First-principles data

r²SCAN gives Hf4Co2In3Ga2 (P2/m, #10) an average Bader volume of Hf of 15.2 Å3, an average Bader volume of Co of 16.2 Å3, an average Bader volume of In of 23.8 Å3 and an average Bader volume of Ga of 20.1 Å3.